Simulation summary

## Mg$_{6}$S$_{5}$Se (#12), neutral Mg vacancy defect
DFT (r2SCAN) results
change of the net moment by a vacancy: 0.00 μB